{"compound": "low-density amorphous InGaZnO4 (5.53 g/cm³)", "system": "O atom (neighbours Ga at 1.83 Å (which has 4 O), In at 2.10 Å (3 O), In at 2.23 Å (6 O); 4.22 Å from the defect) at an O vacancy holding one H (charge 0; as H on metal; the missing O was bonded to 2 In and 1 Zn; nearest metals Zn at 1.9 Å, In at 2.2 Å, In at 2.2 Å, In at 3.2 Å and Zn at 3.2 Å)", "method": "HSE06 on r2SCAN geometries", "remark": "a learned potential made the glass; it may ionize in a larger cell; this form is never the stable one in HSE06", "net s spin on the atom (in its PAW sphere) [electrons]": 0.009, "net p spin on the atom (in its PAW sphere) [electrons]": 0.057}